Computed values

Q: What does HSE06 give for a pair made of an In substitutional on Hf and H in an interstitial position in baddeleyite-type HfO<sub>2</sub> (charge -1, spin 1/2, about C1 symmetry, nucleus: O with 4 Hf at 2.12 to 2.28 Å, 2.14 Å from the atom with the most spin) (remark: this charge is never the stable one)?
A: The ¹⁷O Fermi contact term is -2.90 MHz, the anisotropic ¹⁷O hyperfine coupling constant b (A∥ = a + 2b) is -6.97 MHz, the site spin magnetisation (Voronoi-cell integration) is 0.087 electrons and the PAW-sphere p spin population of the atom is 0.020 electrons.

Task: estimate the DD-PBE0 on HSE06 geometries result for a pair made of a F substitutional on O and a Nb substitutional on Zr in monoclinic ZrO<sub>2</sub> [P2<sub>1</sub>/c] (charge 0, spin 1, on the O site with 3 Zr at a mean 2.09 Å, about C1 symmetry, nucleus: O with 2 Zr at 2.04 to 2.07 Å and 1 Nb at 2.13 Å, 2.13 Å from the atom with the most spin).
Answer: ¹⁷O Fermi contact term 1.04 MHz, anisotropic ¹⁷O hyperfine coupling constant b (A∥ = a + 2b) -1.06 MHz, ¹⁷O quadrupole coupling constant 0.70 MHz and site spin magnetisation (Voronoi-cell integration) 0.036 electrons

Q: What does r2SCAN on HSE06 geometries give for a pair made of a Zn substitutional on Al and H in an interstitial position in alpha-Al<sub>2</sub>O<sub>3</sub> (charge -1, spin 1/2, about C3 symmetry, nucleus: O with 4 Al at 1.88 to 1.99 Å and 1 H at 2.04 Å, 2.04 Å from the atom with the most spin, mean of 3 alike) (remark: this charge is never the stable one; in a test radical the isotropic part was over 25% off the all-electron value)?
A: The ¹⁷O Fermi contact term is -40.6 MHz and the anisotropic ¹⁷O hyperfine coupling constant b (A∥ = a + 2b) is -9.40 MHz.

Q: What does r2SCAN on HSE06 geometries give for a pair made of a Sr substitutional on Hf and a W substitutional on Hf in HfZrO<sub>4</sub> [Pc] (polar orthorhombic phase, Hf and Zr in alternate (001) planes, charge +1, spin 1/2, about C1 symmetry, nucleus: O with 1 O at 2.08 Å, 2 Zr at 2.20 to 2.33 Å and 2 Hf at 2.21 to 2.24 Å, 2.08 Å from the atom with the most spin) (remark: this charge is never the stable one; in a test radical the isotropic part was over 25% off the all-electron value)?
A: The ¹⁷O Fermi contact term is -86.3 MHz and the anisotropic ¹⁷O hyperfine coupling constant b (A∥ = a + 2b) is -58.1 MHz.